Calculated properties

At the HSE06 + Boltzmann transport with a constant mean free path level, Y₃Tl₅ (Cmcm, No. 63) (r2SCAN structure, axes b < a < c) (remark: not checked against measurements) shows a transverse ordinary magnetoresistance Δρ/ρ0 (three-axis mean, B × mean free path = 100 T·nm) of 4.8 %, a transverse ordinary magnetoresistance Δρ/ρ0 (three-axis mean, B × mean free path = 1000 T·nm) of 79 %, an orbital Δρ∥/ρ0 averaged over three axes at Bℓ = 100 T·nm of 2.1 % and an orbital Δρ∥/ρ0 averaged over three axes at Bℓ = 1000 T·nm of 24 %. According to r²SCAN on r²SCAN+rVV10 geometries, a Ti atom (in Cl2Ti; bonded to 2 Cl, and to 4 Ir of the surface) of the adsorbed product of the step TiCl3* → TiCl2* + Cl* (earlier: TiCl4 dissociates at its bond to Cl) on Ir(111) (clean surface) (coverage 0.98 per nm²) (remark: the product may have lower forms) has a ground-state Bader charge of Ti of 1.66 e, a final-state Bader charge of Ti, including the core-hole charge of 1.31 e and a Bader electrons gained by the adsorbate upon core-hole creation (overestimates the charge transfer) of 1.23.